Simulation summary

DFT (PBE) gives BiTiO3 (space group R3m) an enthalpy of formation of -1.98 eV atom⁻¹.